{"formula": "CuBiS2", "sg": "Fdd2", "case": "(100) surface plane, 7.6 Å thick film", "experiment": "bulk CuBiS2 (Pnma): band gap = 1.65 eV", "xc": "HISS", "computed VBM–CBM gap [eV]": 1.91}